DFT results

Compound, Symmetry, System, Method, Remark, Result
MgZnSe₂, P4̄m2, "Cr on the Zn site, an ordered alloy", r2SCAN+rVV10, -, "number of unpaired electrons (q = +2) 2; number of unpaired electrons (q = +1) 3; number of unpaired electrons (q = 0) 4; number of unpaired electrons (q = -1) 5; m_loc(Cr), q = +2, PAW-sphere projection 2.29 Bohr magnetons; m_loc(Cr), q = +1, PAW-sphere projection 2.84 Bohr magnetons"
"NH₂/NH-terminated amorphous Si₃N₄ (4.3 NH₂/nm², 4.3 NH/nm²)", -, "band of the antisymmetric C-H stretch of CH3 bonded to N (the 2nd highest in wavenumber of 3 such; 4 modes per cell) at the reacting site after the step N-H* + Hf(NMe2)4 → N-Hf(NMe2)3* + HNMe2, 1.2 nm² cell", rev-vdW-DF2, "such values missed their lab check in r2SCAN+rVV10; one small patch, and a learned potential made the glass; the product may have lower forms", intensity-weighted ⟨ν̃_harm⟩ 2957 cm^-1
gallium monophosphide, -, "complex formed by Cd on the Ga site and Te on the P site, in its lowest form at each charge", DFT-HSE06, not checked against measurements, "V_rel (q = 0) 23.3 Å3; slope of the defect formation energy versus biaxial strain in the (001) plane (tensile positive) for charge state 0 -146 meV/%; lowest slope of formation energy vs. tensile strain among defect orientations, uniaxial stress along [110], charge 0 -79 meV/%; maximum ∂E_form/∂ε over orientations, uniaxial tension along [110] with lateral relaxation, charge state 0 -63 meV/%"
the aqueous cleavage of the Ge-Si bond of GeH2(OH)-SiH3 (a cluster model of SiGe) by water (helped by NH3), -, "3 further explicit waters, etchant at 1 mol/L, an alternative to the lowest path found, associative path", r2SCAN-D4/SMD//B3LYP-D4, this method missed its lab check; ωB97M-V's barriers for Ge and SiGe are far above those from measured etch rates, largest free energy barrier at 25 °C measured from the reactants or any preceding minimum 119.7 kJ mol⁻¹